Computed values

baddeleyite (zirconia), substitutional Sc impurity at the Zr site (ScZr), charge +1, spin 1, about C1 symmetry, nucleus: Zr with 7 O at 2.06 to 2.25 Å, 2.19 Å from the atom with the most spin by PBEsol on HSE06 geometries (remark: a lower, rearranged state exists; the isotropic part lacks core polarization) => ⁹¹Zr dipolar hyperfine term T (A∥ = a_iso + 2T) 0.15 MHz
HfZrO4 (HZO) (Pc, no. 7), Sc–vacancy complex (ScHf–VO), polar orthorhombic phase, Hf and Zr in alternate (001) planes, charge 0, spin 1/2, on the O site with 2 Hf and 1 Zr at a mean 2.11 Å, about C1 symmetry, nucleus: Zr with 7 O at 2.04 to 2.28 Å, 3.54 Å from the atom with the most spin by HSE06 (remark: the isotropic part lacks core polarization) => ⁹¹Zr dipolar hyperfine term T (A∥ = a_iso + 2T) -0.55 MHz